With PBE, we obtain for PdNi3GeSi (Pmma) (at p = 1.5 GPa) a d_max from Pd to its first coordination shell of 2.805 Å and a dilatation ΔV/V of -0.860 %.

With GLLB-SC, we obtain for TaVO5 (P2/m) (+3% biaxial strain parallel to (001)) a theoretical smallest valence-to-conduction band gap at the same k-point of 2.476 eV.

Calculations on BiSbSTe2 (R3m) with PBE+D3(BJ) yield a cell volume per atom of 30 Å³/atom.

With PBE, we obtain for MnNi2O3 (P-3m1) (using the CuNi2O3 cell parameters) a N(E) within ~0.2 eV of EF of 0.763 states/eV per atom, a spin polarization near EF of -1.16 % and a highest spin moment of any atom of 4.010 μ_B.